formula; space group; theory; E_form [eV atom⁻¹]
Pt4S3Se3Te2; P3m1; PBE+D3(BJ); 0.0